Crystal; Space group; Case; Functional; Remark; Result
Hf4GaS8; F-43m; -; TPSS; doubtful: it includes the strain energy of another functional's geometry; E_f -1.42 eV atom⁻¹
GaAlPd5Ag; I4mm; -; PET-OMat-S (machine-learned potential); -; frequency of the lowest Γ-point optical mode (negative values denote imaginary frequencies) 97.35 1/cm
C18H10Cl2O2Se2; P2_1/c; -; LDA; -; effective mass of electrons 2.00 m_e
Sn3Se4; C2/m; (001) plane strained biaxially by -3%; r2SCAN; -; mean atomic volume 27.4 Å3/atom
SrVF6; R-3m; spins alternating (10-10) planes; r2SCAN; -; total magnetic moment per atom 0.00 Bohr magnetons per atom
HfZr3Si8; Pm; -; HSE12; -; average DOS within approximately ±0.4 eV of the Fermi level 0.208 states/eV per atom
ScB2N3; P6_3/m; -; r²SCAN+rVV10; -; "mass density 3.000 g/cc; average nearest-neighbour interatomic distance 1.549 Å; lattice parameter a 4.853 Å; unit-cell parameter c 5.893 Å; Sc-site bond length averaged over the 3 nearest neighbours 2.050 Å"
Hf3ScBi2As2; P3m1; -; HSEsol; -; mean atomic volume 22.0 Å3/atom
AuCd5Ga4; R-3m; -; SG4; doubtful: it includes the strain energy of another functional's geometry; E_f 0.01 eV atom⁻¹
Fe2CoPd; I4/mmm; on the lattice of Fe2CoNi; PBEsol; -; orbital moment m_orb of the most strongly magnetic element 0.047 μB
Ga3PBi2; P4/mmm; -; r2SCAN; -; mean atomic volume 22.6 Å3/atom
NiPdFe3Mn3; C2/m; -; MS-PBEl; -; "average DOS within approximately ±0.4 eV of the Fermi level 0.689 states/eV per atom; degree of spin polarisation around EF 35.08 %; maximum site-projected spin moment 3.402 μB"